Simulation summary

Task: estimate the PBEsol on HSE06 geometries result for a C-for-Al substitution neighboring a Ca-for-Al substitution (C_{Al}–Ca_{Al}) in alpha-Al2O3 (charge +1, spin 1/2, about C1 symmetry, nucleus: O with 4 Al at 1.87 to 2.04 Å, 2.74 Å from the atom with the most spin) (remark: a lower, rearranged state exists).
Answer: isotropic hyperfine parameter a for ¹⁷O -4.71 MHz, ¹⁷O anisotropic HFCC A_aniso (A∥ = A_iso + 2A_aniso) -7.57 MHz, eQV_zz/h at the ¹⁷O nucleus 1.35 MHz and Voronoi spin population of the atom 0.045 electrons

Task: estimate the r2SCAN on HSE06 geometries result for a Pb-for-Hf substitution (Pb_{Hf}) in baddeleyite-type HfO2 (charge +1, spin 1/2, about C1 symmetry, nucleus: O with 2 Hf at 2.05 to 2.16 Å and 1 Pb at 2.10 Å, 2.85 Å from the atom with the most spin) (remark: in a test radical the isotropic part was over 25% off the all-electron value).
Answer: isotropic hyperfine parameter a for ¹⁷O -5.16 MHz and ¹⁷O anisotropic HFCC A_aniso (A∥ = A_iso + 2A_aniso) -6.71 MHz

Task: estimate the r2SCAN on HSE06 geometries result for Ge on Zr's site next to Hf on Zr's site in monoclinic ZrO2 (P21/c) (charge +1, spin 1/2, about C1 symmetry, nucleus: O with 3 Zr at 2.06 to 2.15 Å, 2.62 Å from the atom with the most spin) (remark: in a test radical the isotropic part was over 25% off the all-electron value).
Answer: isotropic hyperfine parameter a for ¹⁷O -14.7 MHz and ¹⁷O anisotropic HFCC A_aniso (A∥ = A_iso + 2A_aniso) -14.7 MHz

Q: What does r2SCAN on HSE06 geometries give for a Li-for-Ga substitution neighboring a Zr-for-Ga substitution (Li_{Ga}–Zr_{Ga}) in beta-Ga2O3 (C2/m) (charge +1, spin 1, on the Ga site with 4 O at a mean 1.84 Å and the Ga site with 6 O at a mean 2.00 Å, about C1 symmetry, nucleus: O with 3 Ga at 1.86 to 2.00 Å, 4.95 Å from the atom with the most spin) (remark: in a test radical the isotropic part was over 25% off the all-electron value)?
A: The isotropic hyperfine parameter a for ¹⁷O is -17.9 MHz and the ¹⁷O anisotropic HFCC A_aniso (A∥ = A_iso + 2A_aniso) is -12.9 MHz.

Q: What does DD-PBE0 on HSE06 geometries give for a Te-for-O substitution (Te_{O}) in α-quartz SiO2 (charge +1, spin 1/2, about C1 symmetry, nucleus: O with 2 Si at 1.63 Å, 3.11 Å from the atom with the most spin)?
A: The isotropic hyperfine parameter a for ¹⁷O is -28.2 MHz, the ¹⁷O anisotropic HFCC A_aniso (A∥ = A_iso + 2A_aniso) is -4.67 MHz, the eQV_zz/h at the ¹⁷O nucleus is -5.28 MHz and the Voronoi spin population of the atom is 0.048 electrons.

Q: What does r2SCAN on HSE06 geometries give for a Na-for-Mg substitution neighboring a Mg monovacancy (Na_{Mg}–V_{Mg}) in MgO (Fm-3m) (charge +1, spin 2, about C2v symmetry, nucleus: O with 5 Mg at 2.12 to 2.23 Å, 2.91 Å from the atom with the most spin, mean of 2 alike) (remark: in a test radical the isotropic part was over 25% off the all-electron value)?
A: The isotropic hyperfine parameter a for ¹⁷O is -18.9 MHz and the ¹⁷O anisotropic HFCC A_aniso (A∥ = A_iso + 2A_aniso) is -21.8 MHz.

Q: What does DD-PBE0 on HSE06 geometries give for a Cr-for-Ti substitution (Cr_{Ti}) in anatase TiO2 (charge +2, spin 1, about Cs symmetry, nucleus: O with 1 Cr at 2.01 Å and 2 Ti at 2.13 to 2.24 Å, 2.01 Å from the atom with the most spin) (remark: a lower, rearranged state exists; the ground state is unsure)?
A: The isotropic hyperfine parameter a for ¹⁷O is -22.4 MHz, the ¹⁷O anisotropic HFCC A_aniso (A∥ = A_iso + 2A_aniso) is -62.5 MHz, the eQV_zz/h at the ¹⁷O nucleus is -12.8 MHz and the Voronoi spin population of the atom is 0.839 electrons.

Q: What does DD-PBE0 on HSE06 geometries give for an Al-for-Sn substitution neighboring a Sb-for-Sn substitution (Al_{Sn}–Sb_{Sn}) in tetragonal rutile SnO2 (charge +1, spin 1/2, about C1 symmetry, nucleus: O with 1 Al at 2.12 Å and 2 Sn at 2.22 Å, with the most spin)?
A: The isotropic hyperfine parameter a for ¹⁷O is -51.5 MHz, the ¹⁷O anisotropic HFCC A_aniso (A∥ = A_iso + 2A_aniso) is -130 MHz, the eQV_zz/h at the ¹⁷O nucleus is -12.9 MHz and the Voronoi spin population of the atom is 0.885 electrons.

Task: estimate the r2SCAN on HSE06 geometries result for a P-for-Si substitution neighboring a P-for-Si substitution (P_{Si}–P_{Si}) in HfSiO4 (I41/amd) (charge +1, spin 1/2, about C1 symmetry, nucleus: O with 1 P at 1.60 Å and 2 Hf at 2.23 to 2.29 Å, 1.6 Å from the atom with the most spin) (remark: this charge is never the stable one; in a test radical the isotropic part was over 25% off the all-electron value).
Answer: isotropic hyperfine parameter a for ¹⁷O -22.4 MHz and ¹⁷O anisotropic HFCC A_aniso (A∥ = A_iso + 2A_aniso) -4.38 MHz

Q: What does r2SCAN on HSE06 geometries give for N on O's site next to interstitial H in cubic Y2O3 (Ia-3) (charge +1, spin 1/2, about C1 symmetry, nucleus: O with 4 Y at 2.30 to 2.34 Å, 2.72 Å from the atom with the most spin) (remark: this charge is never the stable one; in a test radical the isotropic part was over 25% off the all-electron value)?
A: The isotropic hyperfine parameter a for ¹⁷O is -25.9 MHz and the ¹⁷O anisotropic HFCC A_aniso (A∥ = A_iso + 2A_aniso) is -21.2 MHz.

Q: What does hybrid DFT (HSE06) give for Ag on Zn's site next to Sn on Zn's site in wurtzite ZnO (P63mc) (charge +2, spin 1/2, about C1 symmetry, nucleus: O with 3 Zn at 1.95 to 2.00 Å and 1 Ag at 2.03 Å, 2.03 Å from the atom with the most spin)?
A: The isotropic hyperfine parameter a for ¹⁷O is -26.8 MHz, the ¹⁷O anisotropic HFCC A_aniso (A∥ = A_iso + 2A_aniso) is -31.8 MHz, the eQV_zz/h at the ¹⁷O nucleus is -3.28 MHz, the EFG asymmetry parameter η is 0.20, the Voronoi spin population of the atom is 0.190 electrons and the s-projected spin magnetization within the atom's PAW sphere is 0.005 electrons.

Task: estimate the hybrid DFT (HSE06) result for a Sc-for-Hf substitution neighboring a Ta-for-Hf substitution (Sc_{Hf}–Ta_{Hf}) in ordered Hf0.5Zr0.5O2 (Pc) (polar orthorhombic phase, Hf and Zr in alternate (001) planes, charge -1, spin 1/2, about C1 symmetry, nucleus: O with 1 Ta at 2.13 Å, 2 Zr at 2.15 to 2.24 Å and 1 Hf at 2.25 Å, 2.13 Å from the atom with the most spin).
Answer: isotropic hyperfine parameter a for ¹⁷O 1.33 MHz, ¹⁷O anisotropic HFCC A_aniso (A∥ = A_iso + 2A_aniso) -3.53 MHz, eQV_zz/h at the ¹⁷O nucleus 0.88 MHz, EFG asymmetry parameter η 0.76, Voronoi spin population of the atom 0.040 electrons and p-projected spin magnetization within the atom's PAW sphere 0.006 electrons